Simulation summary

Calculations on Zr2PdNiSi4 in Pm with r²SCAN yield a mean distance from the Zr site to its 12 nearest neighbours of 2.931 Å.
Calculations on InMn2Rh3 in P4/mmm with PET-OMat-S (machine-learned potential) yield an energy of formation of -0.3 eV/atom.
Calculations on CuAg₃Mo₂Te₈ in F222, No. 22 (-1% biaxial strain in the (010) plane) with rev-vdW-DF2 yield an energy relative to the unstrained cell of 1.251 meV/atom and a mean in-plane stress, positive in tension of -0.633 GPa.
With revTPSS, we obtain for LaScCu₂Ni₂ in P3̄m1, No. 164 a density of states within about 0.2 eV of the Fermi level of 0.630 states/eV per atom.
Calculations on HgCoC₄N₄Se₄ in I4̄, No. 82 (-0.8% biaxial strain in the (001) plane) with HISS (remark: doubtful: the k-points may have missed a band edge, or a crossing of bands) yield a calculated band gap of 3.8 eV.
With HSE06, we obtain for Cs2AuAs in Cmcm (on the lattice of Cs2AuSb) a calculated smallest direct gap of 1.169 eV and a hole mass (harmonic mean over directions) of 1.164 m_e.
With PET-OMat-S (machine-learned potential), we obtain for CeAu₂Sn₂ in I4/mmm, No. 139 (remark: doubtful: it relaxed to a cell whose proportions differ from the given one's by over 8%) an energy of formation of -0.5 eV/atom.
With PBEsol+SOC, we obtain for lanthanum cuprate in I4/mmm, No. 139 (on the lattice of Gd2CuO4) (remark: doubtful: the average over energy may be far from the value at the Fermi level itself, and can even change the other way) a density of states within about 0.2 eV of the Fermi level of 0.180 states/eV per atom.
Calculations on RuTeSe in P2/m (on the lattice of FeTeSe) with r²SCAN yield a mean distance to the nearest neighbour of 2.461 Å and a mean distance from the Ru site to its 6 nearest neighbours of 2.484 Å.
With HSE06, we obtain for CuZn2P2O8 in P-1 (-3.6% biaxial strain in the (100) plane) a net moment of 0.1 μB/atom.
With GGA-PBEsol, we obtain for Mg₂Ge₂P₃As in Pm, No. 6 a volume of 23 Å³/atom.
Calculations on L12 Pt3Ag in Pm-3m (+2.25% uniaxial strain along [111], other dimensions held) with PET-MAD-S 1.6 (machine-learned potential) yield an energy relative to the unstrained cell of 6.577 meV/atom and a uniaxial stress, positive in tension of 5.737 GPa.
With MS1, we obtain for TiCrNb₂C₄ in C2/m, No. 12 (remark: doubtful: it includes the strain energy of another functional's geometry) an energy of formation of -0.4 eV/atom.
Calculations on NiAgAl₂ in Fm3̄m, No. 225 with PET-OMat-S (machine-learned potential) yield a lowest optical phonon at the zone centre (negative if imaginary) of 116.2 cm⁻¹.
With GGA-PBEsol, we obtain for Sn₃SeTe₂ in I4/mmm, No. 139 (+1.5% uniaxial strain along [001]) a volume of 30 Å³/atom.
With LDA, we obtain for Y2Ru3Au in R-3m (remark: doubtful: it includes the strain energy of another functional's geometry) an energy of formation of -0.3 eV/atom.